ωB97M-V/SMD//B3LYP-D4 with no outer waters gives [PtCl(OH)(H2O)2] in aqueous solution (sq. planar, 2S + 1 = 1) a Wiberg bond order of the Pt–Cl bond of 0.56, a Pt–OH Wiberg bond index of 0.57 and a WBI for the Pt–O_water bond of 0.27.